gas-phase oxidative addition Mo(EtCp)2 + HI → MoH(EtCp)2I by ωB97X-D3(BJ) → r_I–H (broken bond, product geometry) 2.90 angstrom, Mayer bond order of the broken I-H bond in the product 0.00, interatomic distance R(Mo-I) of the newly created bond in the product 2.78 angstrom, Mo–I Mayer bond order in the product (new bond) 0.86, interatomic distance R(Mo-H) of the newly created bond in the product 1.65 angstrom, Mo–H Mayer bond order in the product (new bond) 0.83